## tetragonal CaCo4Si6 [I-42m, No. 121]
r2SCAN meta-GGA results
absolute value of the nuclear quadrupole coupling constant of cobalt: 41.2 MHz
highest NQR transition frequency for Co: 8.36 MHz